Computed values

Crystal, Space group, Case, Theory, "Seebeck coefficient with 10²⁰ electrons per cm³ at 600 K, with scattering in proportion to the density of states [μV/K]", "Seebeck coefficient with 10²⁰ holes per cm³ at 600 K, with scattering in proportion to the density of states [μV/K]"
ZnS, P6222, "temperature: 600, bands: hse06, doping: 20", "Boltzmann transport with scattering in proportion to the density of states (r2SCAN's bands fitted to HSE06's, with spin-orbit coupling)", -13, 97